Calculated properties

| formula | symmetry | system | functional | atomic volume [Å3/atom] |
|---|---|---|---|---|
| TiRbTe₂ | No. 15 | - | DFT-r2SCAN | 39.7 |
| AlMo3N5 | P2/c | - | DFT-r2SCAN | 10.2 |
| AlMnCoO₄ | No. 74 | - | r2SCAN+U | 10.1 |
| SnAs₄ | No. 88 | - | DFT-r2SCAN | 24.9 |
| AgPdFe₂ | No. 129 | - | DFT-r2SCAN | 14.1 |
| BSF | No. 29 | ISPIN = 1 | r2SCAN+rVV10 | 13.8 |
| ordered Sr₀.₆Ca₀.₄O | No. 194 | - | DFT-r2SCAN | 15.7 |
| Ni₃Cr₃V | No. 8 | - | DFT-r2SCAN | 11.8 |
| AuCoO₂ | No. 166 | - | DFT-r2SCAN | 10.9 |
| In₂CdGeAs₄ | No. 82 | - | r2SCAN+rVV10 | 26.5 |
| In₃Fe₄CoO₁₂ | No. 194 | - | r2SCAN+U | 11.5 |
| MnCuOSe | No. 2 | - | r2SCAN+rVV10 | 15.9 |
| ScInHfS5 | P63mc | - | r2SCAN+rVV10 | 23.1 |
| PdYGe | No. 44 | - | DFT-r2SCAN | 19.5 |
| Ni₄Ta₂Ca | No. 139 | - | DFT-r2SCAN | 15.1 |
| Cr₂Si₅O₁₂ | No. 2 | - | r2SCAN+U | 14.3 |
| Ge₂TaO₆ | No. 5 | - | DFT-r2SCAN | 13.2 |
| Nb₈Si | No. 189 | - | DFT-r2SCAN | 17.7 |
| HgCeRbO₃ | No. 8 | - | DFT-r2SCAN | 19.7 |
| Cr₃Cu₂S₅ | No. 191 | - | DFT-r2SCAN | 22.2 |
| SnAlInO₅ | No. 14 | - | r2SCAN+rVV10 | 12.0 |
| Mo₂Mg₇O₁₀ | No. 5 | - | r2SCAN+U | 10.3 |
| Ga2AlB3 | P-1 | - | DFT-r2SCAN | 12.7 |
| La3YSc3AlO12 | P1 | - | DFT-r2SCAN | 12.5 |